MgCdZn2Te4 (space group I-42m) by DD-r2SCANH with spin-orbit coupling → excess of the least direct gap over the band gap by DD-r2SCANH 0.00 eV
CaFe2O4-type strontium yttrate by DD-r2SCANH with spin-orbit coupling → excess of the least direct gap over the band gap by DD-r2SCANH 0.00 eV
Mg2NbN3 (space group P21/c) by DD-r2SCANH with spin-orbit coupling → excess of the least direct gap over the band gap by DD-r2SCANH 0.00 eV
Nd2CdO2Se2 (space group P42/nmc) by DD-r2SCANH (remark: 4f levels left out) → excess of the least direct gap over the band gap by DD-r2SCANH 0.00 eV
YBiV2O8 (space group I-4m2) by DD-r2SCANH with spin-orbit coupling → excess of the least direct gap over the band gap by DD-r2SCANH 0.15 eV
Ba4BiAsO (space group I4mm) by DD-r2SCANH with spin-orbit coupling → excess of the least direct gap over the band gap by DD-r2SCANH 0.00 eV
Al3BN4 (space group Cm) by DD-r2SCANH → excess of the least direct gap over the band gap by DD-r2SCANH 0.00 eV
Ruddlesden-Popper Ba2ZrO4 (space group I4/mmm) by DD-r2SCANH with spin-orbit coupling → excess of the least direct gap over the band gap by DD-r2SCANH 0.17 eV